Calculated properties

| compound | symmetry | theory | wavenumber of the lowest-lying optical phonon at the Brillouin zone centre (negative if imaginary) [cm⁻¹] |
|---|---|---|---|
| VZrTa10 | C2/m, no. 12 | r²SCAN | 56.44 |
| Ba6SrCa2Zn3 | Cmm2 | PBEsol | 34.63 |